Simulation summary

According to PBEsol, AcScTeO6 in P312, #149 has a c13 of 85.85 GPa, a c33 of 150.6 GPa, a c44 of 57.67 GPa, a Poisson's ratio (Voigt–Reuss–Hill average) of 0.320, a longitudinal sound velocity vl (polycrystalline) of 5.569 km/s and a transverse elastic wave velocity in the polycrystal of 2.863 km/s.
According to PBEsol, LiScTe2 in P3m1, #156 has a c13 of 19.85 GPa, a c33 of 54.93 GPa, a c44 of 0.36 GPa and a Poisson's ratio (Voigt–Reuss–Hill average) of 0.406.